Computed values

| crystal | space group | system | theory | remark | result |
|---|---|---|---|---|---|
| rhodium mercury lead sulfide (Rh3HgPbS2) | No. 166 | gap: HSE06, wavelength: 365, period: 100, width: 30, height: 150 | an index that was given by hand | with an index that was given by hand | extinction ratio of the wire grid at 365 nm 25.8 dB; wire-grid transmission for the passed polarisation at 365 nm 66 %; thin-film refractive index (n) at λ = 365 nm 2.14; 365 nm k value of the film 2.57 |
| YHf3N4 | P63/mmc | - | Meep, on r2SCAN | - | extinction ratio of the wire grid at 365 nm 5.1 dB; wire-grid transmission for the passed polarisation at 365 nm 67 % |
| Ba3IrN3 | P63/m | - | Meep, on r2SCAN+rVV10 | - | extinction ratio of the wire grid at 365 nm 11.4 dB; wire-grid transmission for the passed polarisation at 365 nm 77 % |
| manganese tantalum sulfide (MnTa4S8) | No. 194 | - | Meep, on r2SCAN+rVV10 | - | extinction ratio of the wire grid at 365 nm 19.1 dB; wire-grid transmission for the passed polarisation at 365 nm 71 % |
| lanthanum palladium selenide (La5PdSe4) | No. 139 | - | Meep, on r2SCAN | - | extinction ratio of the wire grid at 365 nm 12.0 dB; wire-grid transmission for the passed polarisation at 365 nm 69 % |
| Hf-Ta-Pd compound HfTaPd6 | No. 123 | gap: HSE06, wavelength: 365, period: 100, width: 30, height: 150 | Meep, on PBEsol | - | extinction ratio of the wire grid at 365 nm 43.7 dB; wire-grid transmission for the passed polarisation at 365 nm 63 % |
| Y-Pt-Al compound Y4PtAl3 | No. 25 | - | Meep, on r2SCAN | - | extinction ratio of the wire grid at 365 nm 18.9 dB; wire-grid transmission for the passed polarisation at 365 nm 65 % |
| Ag2GeTeSe2 | Imm2 | - | Meep, on r2SCAN | - | extinction ratio of the wire grid at 365 nm 20.3 dB; wire-grid transmission for the passed polarisation at 365 nm 70 % |
| vanadium rhodium silicide (V6RhSi) | No. 200 | - | Meep, on r2SCAN+rVV10 | - | extinction ratio of the wire grid at 365 nm 34.2 dB; wire-grid transmission for the passed polarisation at 365 nm 67 % |
| 1T-HfTe2 | P-3m1 | - | Meep, on r2SCAN+D4 | - | extinction ratio of the wire grid at 365 nm 11.2 dB; wire-grid transmission for the passed polarisation at 365 nm 76 % |
| Rh-Au compound RhAu7 | No. 225 | - | Meep, on r2SCAN | - | extinction ratio of the wire grid at 365 nm 18.6 dB; wire-grid transmission for the passed polarisation at 365 nm 63 % |
| ScNi4Sn | F-43m | - | Meep, on r2SCAN | - | extinction ratio of the wire grid at 365 nm 28.9 dB; wire-grid transmission for the passed polarisation at 365 nm 67 % |
| Y-Ir-Ga compound Y3IrGa3 | No. 12 | - | Meep, on r2SCAN | - | extinction ratio of the wire grid at 365 nm 23.3 dB; wire-grid transmission for the passed polarisation at 365 nm 65 % |
| spinel manganese gallium oxide | - | - | Meep, on r2SCAN+U with the gap of HSE06 | - | extinction ratio of the wire grid at 365 nm 0.4 dB; wire-grid transmission for the passed polarisation at 365 nm 95 % |
| stannite Cu2HgSnSe4 | I-42m | - | Meep, on r2SCAN | - | extinction ratio of the wire grid at 365 nm 18.1 dB; wire-grid transmission for the passed polarisation at 365 nm 71 % |
| samarium ruthenium oxide (Sm6RuO12) | No. 148 | - | Meep, on r2SCAN with the gap of HSE06 | - | extinction ratio of the wire grid at 365 nm 7.8 dB; wire-grid transmission for the passed polarisation at 365 nm 70 % |
| bismuth iron oxide (Bi2FeO6) | No. 150 | - | Meep, on r2SCAN+U | - | extinction ratio of the wire grid at 365 nm 11.7 dB; wire-grid transmission for the passed polarisation at 365 nm 71 % |
| barium lanthanum oxide (BaLaO) | No. 129 | - | Meep, on r2SCAN | - | extinction ratio of the wire grid at 365 nm 4.8 dB; wire-grid transmission for the passed polarisation at 365 nm 50 % |
| Mg-Zr compound Mg3Zr5 | No. 38 | - | Meep, on r2SCAN | - | extinction ratio of the wire grid at 365 nm 25.8 dB; wire-grid transmission for the passed polarisation at 365 nm 69 % |
| titanium diantimonide | No. 140 | - | Meep, on r2SCAN | - | extinction ratio of the wire grid at 365 nm 43.2 dB; wire-grid transmission for the passed polarisation at 365 nm 64 % |
| Ba-Sn compound Ba3Sn2 | No. 96 | gap: own, wavelength: 365, period: 100, width: 30, height: 150 | Meep, on r2SCAN+rVV10 | - | extinction ratio of the wire grid at 365 nm 24.9 dB; wire-grid transmission for the passed polarisation at 365 nm 65 % |
| LaHg2Te | Cmcm | - | Meep, on r2SCAN+rVV10 | - | extinction ratio of the wire grid at 365 nm 29.2 dB; wire-grid transmission for the passed polarisation at 365 nm 65 % |
| AuCu3-type PuAl3 | - | - | Meep, on r2SCAN | - | extinction ratio of the wire grid at 365 nm 31.8 dB; wire-grid transmission for the passed polarisation at 365 nm 66 % |
| Sc4AsS2 | No. 63 | - | Meep, on r2SCAN | - | extinction ratio of the wire grid at 365 nm 16.2 dB; wire-grid transmission for the passed polarisation at 365 nm 67 % |
| Sr-Hg-In compound SrHg2In2 | No. 139 | - | Meep, on r2SCAN | - | extinction ratio of the wire grid at 365 nm 27.8 dB; wire-grid transmission for the passed polarisation at 365 nm 70 % |
| Co-Al compound Co3Al4 | No. 166 | - | Meep, on r2SCAN | - | extinction ratio of the wire grid at 365 nm 18.5 dB; wire-grid transmission for the passed polarisation at 365 nm 67 % |
| nickel indium nitride (Ni3InN) | No. 221 | - | Meep, on r2SCAN | - | extinction ratio of the wire grid at 365 nm 23.6 dB; wire-grid transmission for the passed polarisation at 365 nm 67 % |
| IrTe2 | P-3m1 | - | Meep, on r2SCAN+D4 | - | extinction ratio of the wire grid at 365 nm 26.1 dB; wire-grid transmission for the passed polarisation at 365 nm 66 % |
| HfGeSe | No. 129 | - | Meep, on r2SCAN | - | extinction ratio of the wire grid at 365 nm 37.2 dB; wire-grid transmission for the passed polarisation at 365 nm 62 % |
| Ta3AlB8 | P6/mmm | - | Meep, on r2SCAN | - | extinction ratio of the wire grid at 365 nm 29.2 dB; wire-grid transmission for the passed polarisation at 365 nm 66 % |
| MnGa(BO3)2 | No. 2 | - | Meep, on r2SCAN+U with the gap of HSE06 | - | extinction ratio of the wire grid at 365 nm 0.4 dB; wire-grid transmission for the passed polarisation at 365 nm 95 % |
| Y3N2 | R-3m | - | Meep, on r2SCAN+rVV10 | - | extinction ratio of the wire grid at 365 nm 10.2 dB; wire-grid transmission for the passed polarisation at 365 nm 73 % |